Formula & System & Method & Remark & Quadrupole coupling C_Q of ⁶⁷Zn [MHz] & Field-gradient asymmetry η \\
\hline
low-density a-InGaZnO4 model with ρ = 5.53 g·cm⁻³ & Zn atom (bonded to 4 O; 3.67 Å from the defect) at an O vacancy (charge 0; the missing O was bonded to 1 In and 2 Ga; nearest metals Ga at 1.6 Å, In at 1.7 Å, Ga at 2.5 Å, Zn at 3.0 Å and Ga at 3.5 Å) & DFT-r2SCAN & such values missed their lab check; a learned potential made the glass & -14.9 & 0.59 \\